crystal & functional & remark & result \\
\hline
GaSb–In0.1875Al0.8125As0.1875Sb0.8125 heterointerface on InAs(001) & HSE06+SOC & - & CBO (In0.1875Al0.8125As0.1875Sb0.8125 − GaSb) 0.392 eV; VBO (GaSb − In0.1875Al0.8125As0.1875Sb0.8125) 0.422 eV; calculated energy gap of GaSb 0.610 eV; calculated energy gap of In0.1875Al0.8125As0.1875Sb0.8125 1.424 eV \\
P-3m1 BaMg2Sb2(0001) on P-1 In4Sn3O12(001) & r²SCAN+rVV10 & - & W_sep 2.13 J/m^2; d_min (film–substrate) 1.91 angstrom; interfacial dipole shift -1.67 eV \\
NiAl(110) on rock salt-structured CaO(001) & r²SCAN+rVV10 & - & interface spacing 2.48 angstrom \\
MoTeSe/MoSe2 van der Waals heterostructure & HSE06 with r²SCAN's spin-orbit shift & - & calculated energy gap of MoSe2 1.795 eV; calculated energy gap of MoTeSe 1.592 eV \\
Zr(0001) on ZrO2-terminated cubic perovskite-structured BaZrO3(001) & r²SCAN+rVV10 & this method failed a lab check: a work of adhesion's change between two substrates & W_sep 1.94 J/m^2; work of adhesion (capped at twice the metal surface energy) 1.94 J/m^2; contact angle θ 90 ° \\
Ca2GeO4(010)/ZrS3(001) heterointerface & r²SCAN+rVV10 with HSE06 band edges & - & VBO (Ca2GeO4 − ZrS3) -0.01 eV; CBO (Ca2GeO4 − ZrS3) 3.48 eV \\
FePt(101)/SrGeTeO6(11-20) & r²SCAN+rVV10 & this method failed a lab check: work of separation & W_sep 1.80 J/m^2 \\
Ta3Al2C(100)/TiC(100) & r²SCAN+rVV10 & - & W_sep 3.77 J/m^2; d_min (film–substrate) 1.42 angstrom; Φ(Ta3Al2C) − Φ(TiC) -0.28 eV \\